HISS predicts that a nitrogen–vacancy defect pair (N(O)–V(O)) in InGaZnO4 in P2/m, no. 10 (with its cations ordered, on the O site with 2 Ga + 2 Zn neighbours at a mean 2.03 Å and the O site with 3 In + 1 Zn neighbours at a mean 2.12 Å, net spin 0 μB at charge +3 and 1 μB at charge +2) (remark: one charge is never the lowest (negative U); the pair isn't bound at some charges) has a mass-weighted displacement ΔQ between the charge states (+3/+2) of 9.84 amu^½ Å and a largest displacement of an atom between the charge states (+3/+2) of 1.71 Å.
r2SCAN ΔSCF on r2SCAN+rVV10 geometries predicts that a Cl atom (in Cl4W; bonded to W; Cl-W 2.29 Å; one of 2 alike) of the adsorbed product of the step O-H* + WCl5 → O-WCl4* + HCl on α-cristobalite SiO2 (101) with silanol number α_OH = 4.9 nm⁻² (single silanols) (coverage 0.61 per nm²) (remark: not checked against measurements; the product may have lower forms) has a core-level Cl 2p3/2 binding-energy shift (relative to Cl bonded to H in gaseous HCl) of -2.49 eV, an initial-state part of the Cl 2p3/2 shift (relative to Cl bonded to H in gaseous HCl) of 0.05 eV and a final-state (screening) part of the Cl 2p3/2 shift (relative to Cl bonded to H in gaseous HCl) of -2.54 eV.
r2SCAN+rVV10 gives a free-standing (010) film of 6 cation layers cut from antipolar orthorhombic (Pbca) ZrO2 (indexed on a 10.1 × 5.3 × 5.1 Å cell, bare) (remark: not checked against measurements) a mean bond length of O bound to 2 cations (at the surface) of 1.96 Å, a mean Bader charge of O bound to 2 cations (at the surface) of -1.21 e, a mean bond length of O bound to 3 cations (at the surface) of 2.10 Å, a mean Bader charge of O bound to 3 cations (at the surface) of -1.33 e, a mean bond length of O bound to 4 cations (at the surface) of 2.26 Å and a mean Bader charge of O bound to 4 cations (at the surface) of -1.38 e.
HSE06-D3(BJ)//r2SCAN+rVV10 predicts that the reaction SiMe3Cl → SiMe3* + Cl* (SiMe3Cl = chlorotrimethylsilane) on amorphous HfO2 film surface with an areal OH density of 6.7/nm² (1.19 nm² cell) (remark: not checked against measurements; one patch of a glass that a learned potential made) has a reaction energy (from the separated reactants to the adsorbed products, with the surface annealed) of -1.76 eV.